First-principles data

| formula | symmetry | method | frequency of the highest optical mode at Γ calculated with the HSE06 hybrid functional, neglecting LO–TO splitting [1/cm] | HSE06 Raman efficiency of the most intense line above 50 cm⁻¹ [10⁻⁹ per cm and steradian] | area of the dominant Raman line normalised to that of the whole spectrum, from the HSE06 hybrid functional [%] | HSE06 differential Raman cross section per unit volume summed over all non-LO lines above 50 cm⁻¹ [10⁻⁹ per cm and steradian] |
|---|---|---|---|---|---|---|
| IrPTe | Pbca | HSE06+D3 | 444 | 3290.0 | 22 | 14931.7 |